{"formula": "gaseous Ti(NMe2)3(OiPr)", "xc": "PBE0-D3(BJ)", "Ti-N distance (centre to ligand) [Å]": 1.899, "Ti-O distance (centre to ligand) [Å]": 1.805, "intrinsic atomic orbital charge on the central Ti [e]": 1.35, "Bader charge on the central Ti [e]": 2.16}
{"formula": "transition state of the gas-phase ligand exchange Ti(N(CH3)2)4 + SiH2Cl2 → Ti(N(CH3)2)3Cl + SiH2ClN(CH3)2", "case": "along the singlet reaction coordinate", "xc": "ωB97X-D3(BJ)", "Ti-N distance (breaking bond) [Å]": 2.19, "Ti-N Mayer bond order (breaking bond)": 0.42, "Si-Cl distance (breaking bond) [Å]": 2.26, "Si-Cl Mayer bond order (breaking bond)": 0.81, "Ti-Cl distance (forming bond) [Å]": 3.62, "Ti-Cl Mayer bond order (forming bond)": 0.10}
{"formula": "transition state of the gas-phase silylation Ti(N(CH3)2)2Cl2 + SiH4 → Ti(N(CH3)2)(SiH3)Cl2 + HN(CH3)2", "case": "along the singlet reaction coordinate", "xc": "ωB97X-D3(BJ)", "Ti-N distance (breaking bond) [Å]": 1.98, "Ti-N Mayer bond order (breaking bond)": 0.70, "H-Si distance (breaking bond) [Å]": 1.80, "H-Si Mayer bond order (breaking bond)": 0.42, "Ti-Si distance (forming bond) [Å]": 2.83, "Ti-Si Mayer bond order (forming bond)": 0.51}
{"formula": "the intermediate in the aqueous cleavage of the Ti-N bond of Ti(NH2)3-NHTi(NH2)3 (a cluster model of a nitrogen-rich nitride of Ti) by H3PO4", "case": "3 further explicit waters, etchant at 1 mol/L, a path on which the metal first binds the new group; at this point: with the bond whole and a new group other than water on the metal", "xc": "B3LYP-D4/C-PCM", "Ti-N distance (bond to the leaving group) [Å]": 2.119}